First-principles data

HSE06+D3 predicts that Br1 H2 Li2 N1 (Pm, no. 6) has a net moment of 0.00 μB/atom.